Computed values

## Ge2Si [C2], neutral Ge vacancy (site 4 of 4), Si-rich environment, 24 atoms per supercell
N12 results
remark: doubtful: it includes the strain energy of another functional's geometry
formation enthalpy: 2.67 eV

## HfAu4Ga, thin film exposing the (100) face, approximately 7 Å in thickness, {110}-oriented in the parent tetragonal frame, palladium in place of the outermost gold
DFT (PBEsol) results
mean nearest-neighbour (NN) spacing: 2.690 Å
thickness t measured between outermost atomic centres: 4.718 Å
nearest-neighbour separation between a substitutional atom and the host film: 2.597 Å

## K3TiNb2O9 [P-3m1], neutral Nb vacancy, 30-atom simulation cell, with respect to the elemental phases
r²SCAN+D3(BJ) results
formation enthalpy: 18.27 eV

## BaCdOSe [P63mc], substitutional In on the Cd site, substituted fraction x = 1/8
r²SCAN+D4 results
substitution energy: 0.85 eV

## Mg2InVO6 [R3]
HSE06 hybrid DFT results
calculated largest E_g near the Fermi energy: 3.271 eV
calculated energy separation between the highest filled and lowest empty states: 3.271 eV

## 1T-platinum ditelluride, substitutional Fe on the Pt site, substituted fraction x = 1/9
SG4 results
remark: doubtful: it relaxed to a cell whose proportions differ from the given one's by over 8%
mean density of states in a window of roughly ±0.4 eV centred on E_F: 0.376 states/eV per atom

## CaPd6In6 [C2/m], neutral Pd-on-In antisite (14-fold site), 26-atom cell, from the pure elements
r²SCAN+SOC results
remark: doubtful: it includes the strain energy of another functional's geometry
formation enthalpy: 0.57 eV

## FeCo2B [Pnma]
HISS results
remark: doubtful: the cells may be in different spin or electronic states, so their differences needn't come from the stated change
largest on-site spin moment: 3.066 μ_B